Computed values

| Crystal | Space group | Functional | Magnetic moment per atom [μB per atom] |
|---|---|---|---|
| CrPb₂Se₂Te | P3m1 | DFT (PBEsol) | 0.53 |